Computed values

NiK2F5 [P4/mmm], element: Ni by r2SCAN+U (U by linear response) → electronic band gap from r²SCAN with its own on-site U and no intersite V 1.94 eV
V2F5 [P-1], element: V by r2SCAN+U (U by linear response) → electronic band gap from r²SCAN with its own on-site U and no intersite V 3.02 eV
MnCuF4 [I4/mcm], element: Cu by r2SCAN+U (U by linear response) → electronic band gap from r²SCAN with its own on-site U and no intersite V 4.32 eV
CrMn2Cl6 [Pnnm], element: Cr by r2SCAN+U (U by linear response) → electronic band gap from r²SCAN with its own on-site U and no intersite V 3.95 eV